At the DFT (r2SCAN) level, a (0 0 1)-oriented surface of Ti2P in Pnma, No. 62 shows a surface energy γ of 2.1 J/m².
At the r2SCAN+rVV10 level, Pt3P7 in Pc shows a magnetic moment per atom of 0.0 μ_B/atom.